First-principles data

Task: estimate the DFT (PBEsol) result for a freestanding sheet of Sb2TeSe2.
Answer: electron affinity (EA) 4.38 eV

In experiments on MoS2 (P63/mmc), the electron affinity is 4 eV.
Q: What does DFT-LDA give for a freestanding sheet of 3R-MoS2 (R3m) (1 layer)?
A: The electron affinity (EA) is 4.30 eV.

Q: What does r2SCAN+rVV10 give for the (010) alpha-Bi2O3 surface (8.1 Å film)?
A: The electron affinity (EA) is 2.37 eV.

Q: What does PBEsol+D3(BJ) give for the (11-20) surface of AlBN2 (P3m1) (4.3 Å film)?
A: The electron affinity (EA) is 3.09 eV.

Task: estimate the PBE0@PBE result for a sheet of In2TeSe (remark: doubtful).
Answer: electron affinity (EA) 3.65 eV

Task: estimate the rev-vdW-DF2 result for the (010) surface of Sc4InN5 (Immm) (9.1 Å film).
Answer: electron affinity (EA) 3.46 eV

Q: What does r2SCAN+SOC give for the (100) HfNbO4 surface (Pmmn) (7.1 Å film)?
A: The electron affinity (EA) is 3.09 eV.

Task: estimate the PBEsol+D3(BJ) result for a freestanding sheet of Cd2ZnCl6 (C2/m) (1 layer).
Answer: electron affinity (EA) 3.96 eV

Q: What does HSE06@PBE give for the (311) Si surface (9.8 Å film, hydrogen-capped)?
A: The electron affinity (EA) is 3.38 eV.

Task: estimate the r2SCAN meta-GGA result for the (11-20) surface of LiGaTe2 (R3m) (19.8 Å film).
Answer: electron affinity (EA) 4.75 eV

Task: estimate the DFT (PBE) result for the (11-20) Al2NP surface (R3m) (5.2 Å film).
Answer: electron affinity (EA) 4.36 eV

Q: What does DFT (PBEsol) give for the (001) surface of LiInO2 (I41/amd) (7.0 Å film)?
A: The electron affinity (EA) is 4.42 eV.